cubic SrTiO3 (Pm-3m) with a 6.25% Nb fraction on the Ti sublattice (1.0×10²¹ cm⁻³), periodic charge-neutral doping, pristine r2SCAN lattice constants, SOC not included by r2SCAN (remark: not checked against measurements; forms that distort the whole host were lower) → shift on doping of the lowest level into which the valence band edge splits -0.172 eV, spectral weight of the lowest level into which the valence band edge splits 10 %, shift on doping of the second-lowest level into which the valence band edge splits -0.059 eV, spectral weight of the second-lowest level into which the valence band edge splits 90 %
hydroxylated monoclinic HfO2(001) with 7.6 bridging OH/nm², reaction O-H* + Ta(NMe2)5 → O-Ta(NMe2)4* + HNMe2 (first ligand exchange), 1.06 nm² supercell by r2SCAN+rVV10 → length of the new Ta-O bond in the product 2.14 Å
SiBrI2* dissociation to SiI2* + Br* over Si-terminated HfSi(210) (lattice constants b < c < a) by optB88-vdW//rev-vdW-DF2 (remark: not checked against measurements) → reaction energy (each species adsorbed separately) -0.48 eV
wurtzite AlN [P63mc], C on N's site next to interstitial H, charge +1, Cs symmetry, local vibrational mode: the highest of 2, mainly a stretch of C-H by PBEsol at r2SCAN's lattice → harmonic wavenumber 2826 cm-1
ordered Mg0.5Zn0.5Se [P-4m2, tetragonal], platinum replacing magnesium, chemically ordered alloy by HSE06 (remark: a charge may not be stable) → lowest stable charge -2 e
Si0.5Ge0.5(001) channel strained to Si with HfO2/SiO2 as gate dielectric, Hf atom (bonded to 6 O at 1.95 to 2.48 Å; 0.8 Å into the amorphous SiO2 from the SiO2/HfO2 interface nearest the channel's lower face) in a stack by HSE06 (remark: one small model of the interface; the alloy is an ordered stand-in) → intrinsic-atomic-orbital (IAO) charge of Hf (ground state) 1.65 e
otherwise clean silicon(001)-2×1, strained by +1.5% in-plane, reaction SiH2Cl* → SiHCl* + H* (decomposition of an adsorbed fragment; the group's H moves to a surface Si atom that is two bonds from its site) at the two atoms of one dimer (Si-SiH2Cl and Si-Cl), 2.44 nm² supercell by HSE06-D3(BJ)//r2SCAN+rVV10 (remark: not checked against measurements; a bare dimer is flat rather than buckled in some state; a ligand bridges two atoms, which the equation doesn't show; a state may be no true minimum; its electronic state is in doubt; on this stretched face a flat dimer may be lower; the reference surface relaxed to a lower form) → reaction energy 0.23 eV
the intermediate in the aqueous cleavage of the Si-Br bond of Si(SiH3)3-Br (a cluster model of silicon after a halogen's etch) by acid hydrolysis with H3O⁺, 2 further explicit waters, etchant at 1 mol/L, associative path; at this point: adduct by B3LYP-D4/C-PCM → Si-Br distance (bond to the leaving group) 2.557 Å, Si-O distance (new bond) 2.211 Å, angle between the new bond and the bond to the leaving group 177 degrees
W5Si3 [I4/mcm], W5Si3-type structure by PBEsol → lattice constant a 9.599 Å, lattice constant c 4.927 Å; vs experimental value: a = 9.64, c = 4.93 Å (body-centered tetragonal, X-ray diffraction)
oxygen vacancy (V_O) in the vicinity of the Al2SiO5/GaN(0001) interface, 1.5 Å into a-Al2SiO5 from interface 2, N-face GaN(000-1)/a-Al2SiO5, site bonded to 2 Al and 1 Si by HSE06 (remark: one site in one model) → net spin moment (charge state +1) 1 μB, shortest distance across the vacancy, Si-Al (charge state +1) 2.85 Å, largest Hirshfeld spin of one atom, on Si (charge state +1) 0.34 μB
zincblende Ge0.5Si0.5, gold replacing silicon, ordered model, q = +1, n_def = 1×10²⁰ cm⁻³, T = 300 K, BTE-RTA without phonon-carrier scattering by HSE06 (partly with r2SCAN force constants) + T-matrix and Boltzmann transport (remark: the same calculation in r2SCAN missed its lab check on dopants that give free carriers; rough, as its electronic state depends on the k-points; the real, disordered material conducts heat much less well; rough, as an atom is too loosely held to be harmonic; the force constants are rough) → phonon frequency (below which 50% of the heat is carried) 3.3 THz, phonon mean free path (below which 50% of the heat is carried) 26 nm
the reaction SiH(CH3)3* → SiH(CH3)2* + CH3* on Ru(0001) precovered with 5.9 CH3 per nm², 1.02 nm² cell by r2SCAN+rVV10//rev-vdW-DF2 (remark: the same calculation in rev-vdW-DF2 missed its lab check on clean surfaces' barriers; only an estimate, as no saddle converged; the clean surface's value is doubtful) → energy of the transition state less that on the clean surface, both relative to the gas -0.02 eV